compound & space group & theory & remark & highest Γ-point phonon frequency [cm-1] \\
\hline
Li2HfBr6 & P-31m, No. 162 & PET-OMAD-S+D3(BJ) (machine-learned potential) & without LO-TO splitting & 297 \\